Calculated properties

monoclinic HfO$_{2}$ (space group P2$_{1}$/c), Al–W complex (AlHf–WHf), charge +1, atom: Al with 6 O at 1.85 to 2.16 Å, part of the defect; r²SCAN; ground-state q$_{Bader}$(Al): 2.52 e
TaC (space group Fm$\bar{3}$m), Fe hopping between interstitial positions; optB86b-vdW on r2SCAN geometries (remark: not checked against measurements); barrier to long-range 3D migration: 2.02 eV; formation energy of the highest transition state for Fe migration, referenced to bulk Fe: 7.14 eV
alpha-GaN, Fe–Zn complex (FeGa–ZnGa), μ$_{tot}$(q = 0) = 4 μB, μ$_{tot}$(q = -1) = 5 μB, q = 0 in a metastable atomic configuration; DD-r2SCAN (remark: such values missed their lab check); free-to-bound emission linewidth at 0 K (electron capture in charge state 0): 0.39 eV; free-to-bound emission linewidth at 0 K (hole capture in charge state -1): 0.32 eV
HfZrO4 (space group P-1), Mn on Hf's site, an ordered alloy, in the growth that favours it most, with chemical potentials relative to the elements of -4 eV for Mn and -9.21 eV for Hf; r2SCAN with HSE06 band edges (remark: not checked against measurements); energy of formation for net charge +1 with the electron chemical potential at the VBM: 0.66 eV; energy of formation for net charge 0 with the electron chemical potential at the VBM: 1.31 eV; energy of formation for net charge -1 with the electron chemical potential at the VBM: 3.67 eV; energy of formation for net charge -2 with the electron chemical potential at the VBM: 6.68 eV; formation energy with the Fermi level at midgap: 0.98 eV
atomic N adsorbed on bare TiC(100), coverage 0.82 per nm²; r2SCAN+rVV10 (remark: this method missed its lab check; a bond of the surface opens); adsorption energy E$_{ads}$ (negative = exothermic): -5.08 eV; energy of adsorption from half an isolated N$_{2}$ molecule: -0.29 eV
InAlP$_{2}$ (space group P$\bar{4}$m2), Ru interstitial defect (Ru$_{i}$), μ$_{i}$ = μ$_{i}$(pure element) for every species; rev-vdW-DF2 with HSE06 band edges (remark: a lower state may be missing; not checked against measurements); formation energy with the Fermi level at midgap: 2.88 eV; favored charge state for the Fermi level at the gap center: 1 e
amorphous oxide with a metal composition of In:Ga:Zn = 2:1:2, In atom (neighbours O at 2.04, 2.07, 2.12, 2.28 and 2.45 Å; nearest metal In at 3.19 Å; 2.77 Å from the defect) at interstitial H (charge +1; as a hydroxyl; nearest metals Zn at 2.5 Å, Zn at 2.6 Å, In at 2.8 Å, In at 2.8 Å and In at 3.2 Å); r²SCAN (remark: such values missed their lab check, which had only other elements; a learned potential made the glass; includes a lasting rearrangement of the glass); QCC C_Q for In-115: -378 MHz; η (EFG): 0.66
α-Al$_{2}$O$_{3}$(0001) chlorinated to 5.1 terminal Cl and 5.1 bridging OH per nm², C atom (in C9H21O3Ti; bonded to H, O and 2 C; one of 3 alike) of the adsorbed product of the step O-H* + Ti(OiPr)4 → O-Ti(OiPr)3* + iPrOH, surface coverage 0.73 nm⁻²; r2SCAN on r2SCAN+rVV10 geometries (remark: the product may have lower forms); ground-state partial charge on C from Bader analysis: 0.40 e; Bader charge of C with the core hole (hole charge included): -0.61 e; screening electrons gained by the adsorbate with the core hole (Bader count, which overstates charge transfer): 0.18; CLS_max − CLS_min for C 1s over like atoms (initial state): 0.11 eV